Computed values

formula  space group  theory  E_surf [J m-2]
PbNb2O6(110) slab  Amm2, #38  r2SCAN+rVV10  1.2